When interstitial O near SiO2 on Si-strained Si0.75Ge0.25(001) (2.4 Å inside a-SiO2 from interface 1, Si coordination number 2 (q = 0) and 2 (q = -2)) is calculated with HSE06 hybrid DFT (remark: one site in one model; its depth differs with its charge), the M_tot (spin) for charge state -2 is 0.00 μ_B, the shortest bond length of the O atom, to Si, charge state -2 is 1.662 angstrom and the IAO-based partial atomic charge on O at total charge -2 is -0.97 e.

We ran HSE06 hybrid DFT on one C atom replacing Si in the vicinity of the SiO2/4H-SiC(1-100) interface (interface 1, depth 1.3 Å into a-SiO2, 4 oxygen neighbors) (remark: one site in one model) and found that its M_tot (spin) for charge state 0 is 0.00 μ_B, its shortest bond length of the C atom, to O, charge state 0 is 1.390 angstrom and its IAO-based partial atomic charge on C at total charge 0 is 0.78 e.

We ran HSE06 hybrid DFT on the Se_Si–H complex near the Si(001)/SiO2 interface (in the silicon, 3.7 Å away from interface 1) (remark: one site in one model) and found that its M_tot (spin) for charge state -1 is 0.00 μ_B.

We ran HSE06 hybrid DFT on interstitial-type O defect near the boundary of a SiO2 layer on Si3N4 (1.5 Å inside a-Si3N4 from interface 2, Si coordination number 3 (q = +2) and 2 (q = -2)) (remark: one site in one model; the defect moves or rebonds away from this site; its depth differs with its charge) and found that its M_tot (spin) for charge state -2 is 0.00 μ_B, its shortest bond length of the O atom, to Si, charge state -2 is 1.590 angstrom and its IAO-based partial atomic charge on O at total charge -2 is -0.91 e.

When Ga_Hf defect near the interface between amorphous HfO2 and the amorphous InGaZnO4 beneath it (interface 2, depth 5.9 Å into a-HfO2, 7 oxygen neighbors) is calculated with HSE06 hybrid DFT (remark: one site in one model), the M_tot (spin) for charge state 0 is 1 μ_B, the shortest bond length of the Ga atom, to O, charge state 0 is 1.854 angstrom, the IAO-based partial atomic charge on Ga at total charge 0 is 1.05 e and the largest Hirshfeld-projected spin on any one atom, an O atom, charge state 0 is 0.57 μ_B.

We ran HSE06 hybrid DFT on Mg_Hf defect near the interface between amorphous HfO2 and the amorphous InGaZn4O7 beneath it (interface 1, depth 0.7 Å into a-HfO2, 5 oxygen neighbors) (remark: one site in one model) and found that its M_tot (spin) for charge state -2 is 0.00 μ_B, its shortest bond length of the Mg atom, to O, charge state -2 is 1.935 angstrom and its IAO-based partial atomic charge on Mg at total charge -2 is 1.62 e.

We ran HSE06 hybrid DFT on an O vacancy with added 2 H near the interface of HfO2/SiO2 on Si(001) (0.1 Å into the amorphous SiO2 from interface 1, the upper (001) face of Si against SiO2) (remark: one site in one model; the passivant doesn't stay bonded at the defect) and found that its M_tot (spin) for charge state +1 is 1 μ_B and its largest Hirshfeld-projected spin on any one atom, an Si atom, charge state +1 is 0.47 μ_B.

We ran HSE06 hybrid DFT on an O vacancy with added N near the interface of amorphous Al2O3 on β-Ga2O3(-201) (0.7 Å into the amorphous Al2O3 from interface 2) (remark: one site in one model) and found that its M_tot (spin) for charge state +4 is 1 μ_B, its shortest bond length of the N atom, to O, charge state +4 is 1.285 angstrom, its IAO-based partial atomic charge on N at total charge +4 is 0.16 e and its largest Hirshfeld-projected spin on any one atom, an N atom, charge state +4 is 0.55 μ_B.

When interstitial-type O defect near the boundary of non-crystalline HfO2 on non-crystalline InGa3Zn2O8 (0.7 Å inside a-HfO2 from interface 1, coordinated by 1 O (q = +2) or by 2 Hf and 2 Zn (q = -2)) is calculated with HSE06 hybrid DFT (remark: one site in one model), the M_tot (spin) for charge state -2 is 0.00 μ_B, the shortest bond length of the O atom, to Zn, charge state -2 is 1.929 angstrom and the IAO-based partial atomic charge on O at total charge -2 is -1.07 e.